With r²SCAN, we obtain for K$_{7}$GaAs$_{2}$ in Immm, orthorhombic a shear modulus G of 3 GPa and an elastic modulus (E) of 7 GPa.
Calculations on Li$_{3}$MgSi$_{4}$ in P4$_{1}$, tetragonal with r²SCAN yield a shear modulus G of 26 GPa and an elastic modulus (E) of 67 GPa.
With r²SCAN, we obtain for BaPbS$_{3}$ in Pnma, orthorhombic a shear modulus G of 22 GPa and an elastic modulus (E) of 58 GPa.
With r2SCAN+rVV10, we obtain for KLaSe$_{2}$ in R$\bar{3}$m, rhombohedral a shear modulus G of 23 GPa and an elastic modulus (E) of 56 GPa.
With r²SCAN, we obtain for Mg$_{2}$Zr$_{4}$Pt$_{4}$Sn$_{5}$ in R3m, rhombohedral a shear modulus G of 55 GPa and an elastic modulus (E) of 141 GPa.
Calculations on Co$_{5}$Be$_{3}$GeSi in R3m, rhombohedral with r²SCAN yield a shear modulus G of 145 GPa and an elastic modulus (E) of 360 GPa.
With r2SCAN+U, we obtain for Tl$_{5}$V$_{3}$O$_{12}$ in C2/c, monoclinic a shear modulus G of 23 GPa and an elastic modulus (E) of 60 GPa.
With r2SCAN+rVV10, we obtain for K2Cu3Se2Br in R-3m a shear modulus G of 11 GPa and an elastic modulus (E) of 29 GPa.